{"compound": "Al2 Ce1 Ga2", "space_group": "I4/mmm", "system": "(100) face, 4.2 Å thin film", "method": "PBEsol", "N(E) within ~0.2 eV of EF [states/eV per atom]": 1.812, "spin polarization ratio near the Fermi energy [%]": 61.90, "max. atomic spin moment ms [μ_B]": 0.887}